At the r2SCAN level, MoRh2Ir (Cmcm) shows a real part of the dielectric constant at a wavelength of 633 nm of 11 and an imaginary part of the dielectric function at 633 nm of 52.
At the r2SCAN+rVV10 shifted to the HSE06 gap level, MgUCl6 (C2/m) shows a long-wavelength limit of the optical refractive index n_∞ of 1.77, a high-frequency dielectric constant of 3.13, a real part of the complex refractive index at 589 nm of 1.80, an optical birefringence (λ → ∞) of 0.066, a birefringence at 589 nm of 0.074 and an Abbe's number of 36.
At the r2SCAN+rVV10 level, Ba₃SrAs₂N (Immm, #71) shows a C11 of 54.5 GPa, a C12 of 22.1 GPa, a C13 of 25.5 GPa, a C22 of 91.8 GPa, a C23 of 25.2 GPa and a C33 of 78.6 GPa.
According to r2SCAN, Zr2GaSi (Amm2) has a Zr 4d projected DOS at the Fermi level (states/eV per Zr atom) of 0.71, a Ga 4s projected DOS at the Fermi level (states/eV per Ga atom) of 0.005, a Ga 4p projected DOS at the Fermi level (states/eV per Ga atom) of 0.10 and a Si 3p projected DOS at the Fermi level (states/eV per Si atom) of 0.057.
At the r2SCAN+rVV10 level, BaSrMnTe₃ (Pnma, #62) shows an abs(C_Q) for Sr of 12.0 MHz, a highest Sr NQR frequency of 1.97 MHz, a V_zz at the Mn nucleus of -0.75 ×10²¹ V/m², an EFG asymmetry parameter η at the Mn site of 0.61, an abs(C_Q) for Mn of 5.95 MHz and a highest Mn NQR frequency of 1.68 MHz.
At the r2SCAN level, Pd₅SnSi (P4/mmm, #123) (remark: metallic, and in good metals electrons carry most of the heat) shows a Wiedemann–Franz estimate of κ_e at room temperature of 58 W m⁻¹ K⁻¹, a B/G ratio of 2.61, a longitudinal elastic wave velocity (v_l) of 5.03 km/s, a shear wave velocity of 2.54 km/s, a v_m of 2.84 km/s, a Debye temperature of 338 K and a minimum lattice thermal conductivity of 0.90 W m⁻¹ K⁻¹.
According to r2SCAN+U+rVV10, NiFeCl₅ (C2/c, #15) has an atomic volume of 23.7 Å^3/atom.
According to r2SCAN+rVV10, CsBr₄ (P2₁/c, #14) has a number of electrons in occupied 5p states per Cs atom of 6.0, a DOS-weighted average of E − E_VBM over occupied Cs 5p states of -6.62 eV, a number of electrons in occupied 4p states per Br atom of 5.2 and a DOS-weighted average of E − E_VBM over occupied Br 4p states of -1.64 eV.